Simulation summary

Q: What does PW91 give for ordered Cd<sub>0.5</sub>Mg<sub>0.5</sub>S<sub>0.5</sub>Se<sub>0.5</sub> (No. 160)?
A: The average volume per atom is 26.4 Å^3/atom.

Task: estimate the DFT (r2SCAN) result for VPtSi (No. 216) (remark: doubtful: it includes the strain energy of another functional's geometry).
Answer: formation energy per atom -0.56 eV atom⁻¹